First-principles data

Task: estimate the RPBE//rev-vdW-DF2 result for the reaction CH2CNCH2* → CH2CN* + CH2* on Si-terminated IrSi(011) (axes b < a < c) (remark: not checked against measurements).
Answer: reaction energy (each species adsorbed separately) -0.41 eV

Task: estimate the rev-vdW-DF2 result for the reaction CH2C(O)CHC(C)O* → CH2C(O)CHCC* + O* on Ru(10-11) (remark: not checked against measurements).
Answer: reaction energy (each species adsorbed separately) -0.74 eV

Task: estimate the rev-vdW-DF2//r2SCAN+rVV10 result for the reaction Ru(tmm)(CO)3 → Ru(tmm)(CO)2* + CO (Ru(tmm)(CO)3 = tricarbonyl(trimethylenemethane)ruthenium) at a full inhibitor layer of CF3COOH (bound by CF3COOH + OH* → C2O2F3* + H2O; 3.4 per nm²), less one molecule per cell, on amorphous SiO$_2$ with 4.1×10¹⁴ OH/cm² (1.45 nm² surface unit cell) (remark: not checked against measurements; one patch of a glass that a learned potential made; the slab has a lower form).
Answer: reaction energy (from the separated reactants to the adsorbed products) 1.19 eV and reaction energy (from the separated reactants to the separated products) 1.35 eV

Task: estimate the optB88-vdW//r2SCAN+rVV10 result for the reaction [S]* + Hf(OtBu)4 → OtBu* + [S]Hf(OtBu)3* (Hf(OtBu)4 = tetrakis(tert-butoxo)hafnium) at a full inhibitor layer of butanethiol (bound by BuSH → C4H9* + S* + ½ H2; 2.7 per nm²), less one molecule per cell, on bare W(110) (1.48 nm² cell) (remark: not checked against measurements; the separated products may be too high).
Answer: reaction energy (from the separated reactants to the separated products) 3.14 eV

Task: estimate the rev-vdW-DF2 result for the reaction TiBr4* + SiCl3* → TiBr3* + SiBrCl3* on Si-terminated C49-TiSi2(021) (axes a < c < b) (remark: this method puts whole depositions too far uphill; the surface itself rearranges).
Answer: reaction energy (each species adsorbed separately) -0.23 eV

Q: What does optB88-vdW//r2SCAN+rVV10 give for the reaction O-H* + Hf(NO3)4 → O-Hf(NO3)3* + HNO3 on amorphous TiO2 with 4.1 OH per nm² (1.46 nm² cell) (remark: not checked against measurements; one patch of a glass that a learned potential made)?
A: The reaction energy (from the separated reactants to the adsorbed products) is -1.06 eV, the reaction energy (from the separated reactants to the separated products) is -0.24 eV and the desorption energy of the gaseous product is 0.82 eV.

Task: estimate the r2SCAN+rVV10 result for the reaction [C4H9S]* + HfCp2Cl2 → Cl* + [C4H9S]Hf(C5H5)2Cl (HfCp2Cl2 = dichlorobis(cyclopentadienyl)hafnium) at a full inhibitor layer of butanethiol (bound by BuSH + OH* → C4H9S* + H2O; 3.3 per nm²), less one molecule per cell, on amorphous HfO2 with 6.7 OH per nm² (1.19 nm² cell) (remark: not checked against measurements; one patch of a glass that a learned potential made).
Answer: reaction energy (from the separated reactants to the separated products) 0.58 eV

Task: estimate the RPBE//rev-vdW-DF2 result for the elementary step Mo(HF)(NH)F$_5$* → Mo(NH)F$_5$* + HF* on the Mo/N termination of β-Mo$_2$N(001) (remark: this method puts whole depositions too far uphill; a bond is so stretched that an adsorbate may be little more than its pieces).
Answer: reaction energy (each species adsorbed separately) -0.12 eV

Task: estimate the rev-vdW-DF2 result for the CH$_3$NCH$_2$* → CH$_3$NCH* + H* step on the Ni-terminated δ-Ni$_2$Si(100) slab (axes b < a < c) (remark: not checked against measurements).
Answer: reaction energy (each species adsorbed separately) -0.01 eV

Q: What does rev-vdW-DF2 give for the reaction Co(tmeda)Cl2* → Co(CH3N(CH3)CH2CHN(CH3)CH3)Cl2* + H* on Al/Co-terminated CoAl(110) (tmeda: tetramethylethylenediamine) (remark: this method puts whole depositions too far uphill)?
A: The reaction energy (each species adsorbed separately) is -0.59 eV.

Q: What does rev-vdW-DF2 give for the reaction BHI* → BI* + H* on Mo(321) (remark: not checked against measurements)?
A: The reaction energy (each species adsorbed separately) is -0.07 eV.

Q: What does HSE06-D3(BJ)//r2SCAN+rVV10 give for the ligand transfer F* + AlCl(CH3)2 → Cl* + AlF(CH3)2, which hands Cl to a top Al atom (originally bonded to 3 O and 3 F; already with 2 Cl in place of as many F) on fluorinated α-Al$_2$O$_3$(0001) with 15.3 F/nm² (surface unit cell of 1.37 nm²) (remark: not checked against measurements; a surface atom is also pulled from its site; the product has a lower form)?
A: The reaction energy (from the separated reactants to the separated products) is 1.78 eV and the desorption energy of the gaseous product is 1.64 eV.

Task: estimate the r2SCAN+rVV10//rev-vdW-DF2 result for loss of one H atom from adsorbed SiHN(CH$_3$)$_2$ to the surface, forming SiN(CH$_3$)$_2$* and H*, on Si-terminated CoSi$_2$(111) (remark: not checked against measurements).
Answer: reaction energy (each species adsorbed separately) -0.21 eV

Task: estimate the rev-vdW-DF2 on r2SCAN+rVV10 geometries result for the reaction Al-O + H2O → Al-OH + H-O of one molecule with one Al-O bond in Zr$_2$Al$_2$O$_7$ in the amorphous state (local environment of one typical 2.08 Å bond: 5 O around the attacked Al, 2 Al and 2 Zr around the departing O, with angles of 91°, 94° and 109° to the bond at the latter) (remark: the same calculation in r2SCAN+rVV10 missed its lab check on reaction energies; a learned potential made the glass; other bonds change too; the search is unsure in glasses with a metal).
Answer: reaction energy (from the free gas and the empty glass, negative if favourable) 0.83 eV

Q: What does optB88-vdW//rev-vdW-DF2 give for (CH₃)₂NNH₂* → N(CH₃)₂* + NH₂* on Hf/N-terminated HfN(100) (remark: not checked against measurements; the program warned about an electronic state)?
A: The reaction energy (each species adsorbed separately) is -2.67 eV.

Q: What does RPBE//rev-vdW-DF2 give for the reaction Ru(cyclo[CCHCHCHCHCH])* → Ru* + cyclo[CCHCHCHCHCH]* on Al-terminated RuAl(100) (remark: this method puts whole depositions too far uphill)?
A: The reaction energy (each species adsorbed separately) is 0.30 eV.